low-density a-InGaZnO4 (ρ = 4.75 g/cm³), O atom (bonded to 3 In at 2.09 to 2.14 Å), pristine, quenched model 8; r2SCAN with semicore states (remark: such values missed their lab check; a learned potential made the glass); ¹⁷O NMR quadrupolar coupling parameter C_Q: 5.51 MHz